DFT results

Within r2SCAN, triclinic As1 Ba4 Sb3 (#1) is found to have a mean nearest-neighbour (NN) separation for arsenic of 2.701 Å.